[ωB97M-V//r2SCAN+rVV10 with a CCSD(T) cluster correction] (2×1)-reconstructed Si(100) carrying one H on every dimer atom, etch step (*Si)2(*SiH)SiH + NH3(g) → (*Si)2SiH(NH2) + *SiH2 (NH3 breaking the Si-Si dimer bond), surface unit cell of 1.18 nm² (remark: not checked against measurements): adsorption energy before reaction (negative if bound) = -0.24 eV, reaction energy (from the separated reactants to the product) = -0.39 eV
[r2SCAN ΔSCF] metal-insulator-metal stack of monoclinic (010) HfO2 with (001) TiN electrodes and an additional oxygen dose of 7.5 × 10¹⁴ atoms/cm², Ti atom (bonded to 1 F at 1.98 Å and 5 N at 1.99 to 2.13 Å; bonded to the added F; 0.4 Å into the electrode from the electrode's outer plane) at F on O's site (1.6 Å into the monoclinic HfO2(010) from the electrode's outer plane) in a stack (remark: atoms' shifts narrowly missed their lab check; one small model of the interface): core-level Ti 2p3/2 binding energy (from the Fermi level, calibrated to one measured line) = 455.56 eV, core-level Ti 2p binding-energy shift (relative to the mean line inside the electrode without the defect) = 0.42 eV
[RPBE + a wind-force scattering model] AlNi [Pm-3m, #221], hop of a host Al atom into an adjacent Al vacancy, jump vector (1, 0, 0) in fractional coordinates, jump length 2.86 Å (remark: the same calculation in r2SCAN missed its lab check; the calculated sign isn't robust; its sign is often wrong in transition metals): electron-wind coefficient K, the wind's effective charge times the resistivity (negative if pushed along the electron flow) (current along the jump) = 18 μΩ cm
[r2SCAN+rVV10] amorphous WO3 with 4.1 OH/nm² (model of the native oxide on W), reaction MoCl5 → MoCl4* + Cl* at a full inhibitor layer of butanethiol (bound by BuSH + OH* → C4H9S* + H2O; 4.1 per nm²), less one molecule per cell,, 1.46 nm² surface unit cell (remark: not checked against measurements; from a constrained structure, not a true saddle; one patch of a glass that a learned potential made): transition-state energy (relative to the separated reactants) = 0.15 eV, activation barrier (from the adsorbed state) = 1.49 eV, shift of the transition-state energy by the inhibitor (inhibited less uninhibited surface, each at its best site) = 0.88 eV
[r2SCAN+rVV10] ZnMe2 adsorbed on bare wurtzite ZnO(10-10), adsorbed as the whole molecule, 0.75 per square nanometre (remark: at best metastable, as a reacted form is lower in r2SCAN+rVV10): shortest bond from adsorbate C to surface Zn = 2.23 Å, shortest bond from adsorbate Zn to surface O = 2.00 Å, largest change in Zn-C bond length on adsorption = 0.145 Å, largest change in C-H bond length on adsorption = 0.016 Å
[transition-state theory on r2SCAN-D4//ωB97M-V] gas-phase reaction Ti(iBu)4 → TiH(iBu)3 + Me2C=CH2 (remark: not checked against measurements; the saddle lies below the separated products): log10 of the high-pressure rate constant in s⁻¹ (200 °C) = -0.4, log10 of the high-pressure rate constant in s⁻¹ (300 °C) = 1.8, log10 of the high-pressure rate constant in s⁻¹ (400 °C) = 3.5
[RPBE//r2SCAN+rVV10] initially bare (100) surface of TiN after replacing 2.8 N per nm² with 3 Cl each, removal of one surface atom as TiCl4(g), surface unit cell of 0.71 nm² (remark: not checked against measurements; a rebuilt layer, which a real surface needn't reach; an upper bound): removal energy (at the easiest site found, with any ligands taken from the surface) = 0.77 eV
[rev-vdW-DF2] the reaction cyclo[CCHCHCHCHCH]* → cyclo[CCCHCHCHCH]* + H* on Mo(110) (remark: not checked against measurements): reaction energy (each species adsorbed separately) = -0.33 eV
[HSE] Si dangling bond (backed by three N) with added H near the interface of SiO2 on Si3N4 (model 2), within non-crystalline Si3N4, 2.3 Å from interface no. 1 (remark: one site in one model): net spin moment (charge state 0) = 0.00 μB
[r2SCAN+rVV10] layered hexagonal phase of AlN containing calcium at 8.33% and silicon at 8.33% of the cation sites, constrained to stay flat, wz (0001) in-plane lattice, ε_∥ = -3%, 1 SQS, Al40Ca4Si4N48 (remark: not checked against measurements): energy relative to the wurtzite film = 642.9 meV per formula unit
[HSE06+rVV10 on r2SCAN+rVV10 geometries] single Ti atom on free-standing ML 1T-ZrS2 with a top-bottom S vacancy pair at the shortest possible separation (remark: the same calculation in r2SCAN+rVV10 missed its lab check; includes a lasting relaxation of the sheet; the empty opening is metastable): binding energy (at its deepest site, against the free atom, positive if bound) = 4.55 eV, energy relative to the free atom (at the transition state for passing through) = -3.01 eV, energy relative to an adatom on the pristine sheet (at its deepest site) = -0.31 eV, energy relative to an adatom on the pristine sheet (at the transition state for passing through) = 1.23 eV
[RPBE//rev-vdW-DF2] hfac* + NH3* → Hhfac* + NH2* on Rh(111), Hhfac: hexafluoroacetylacetone (enol), hfac: hexafluoroacetylacetonate (remark: not checked against measurements): reaction energy (each species adsorbed separately) = 0.30 eV
[r2SCAN+rVV10] bare W(110) slab, surface W atom (bonded to 10 W, and to F and Cl of the adsorbate; 0.1 Å above the adsorbate-free surface's top heavy atom) beside reacted ClF3 (split into Cl (on W) and 3 × F (on W)), θ = 0.88 nm⁻² (remark: other products may be lower): shortest bond length W-W = 2.64 Å, longest bond length W-W = 3.20 Å, bond length W-F (to the adsorbate) = 2.35 Å, bond length W-Cl (to the adsorbate) = 2.58 Å
[r2SCAN+rVV10//rev-vdW-DF2] the reaction CCHCH2CCCH2CH2CO* → CCHCHCCCH2CH2CO* + H* on Ir(211) (remark: not checked against measurements): reaction energy (each species adsorbed separately) = -0.58 eV
[r2SCAN+rVV10] a free-standing (101) film of 8 cation layers cut from polar orthorhombic (Pca21) ZrO2, polar axis c, at +3% biaxial strain, with 1 × (OH⁻ added on the positive face and H⁺ added on the negative face) per 39 Å² cell (remark: not checked against measurements): effective coordination number in cation layer 1 (counted from the polarization's positive face) = 5.6, effective coordination number in cation layer 2 (counted from the polarization's positive face) = 6.0, effective coordination number in cation layer 3 (counted from the polarization's positive face) = 6.7, effective coordination number in cation layer 4 (counted from the polarization's positive face) = 6.6, effective coordination number in cation layer 5 (counted from the polarization's positive face) = 6.6, effective coordination number in cation layer 6 (counted from the polarization's positive face) = 6.5
[HSE06-D3//r2SCAN+rVV10] SiMeCl3 adsorbed on amorphous HfO2 with 6.7 OH per nm², coverage 0.84 per nm², reacted: split into SiCH3Cl2 (on O) and Cl (on Hf), 1 Si-Cl bond opened (remark: not checked against measurements; one small patch, and a learned potential made the glass; other products may be lower): reactive adsorption energy from the gas (negative if exothermic) = -2.23 eV